First-principles data

Calculations on Ge4TeS3 (R3m) with HSE (remark: doubtful: it includes the strain energy of another functional's geometry) yield a GeTe–GeS mixing energy (R3m endmembers as reference) of -118.3 meV per atom.